DFT results

We ran PBE on Fe<sub>Ru</sub> in a sheet of RuOCl<sub>2</sub> (under -1% of biaxial strain in its plane, 11.1% Fe) and found that its thickness excluding van der Waals radii is 3.332 angstrom, its mean dopant-site bond length (CN = 2) is 1.788 angstrom and its relative variation of the area per atom is 0.000 %.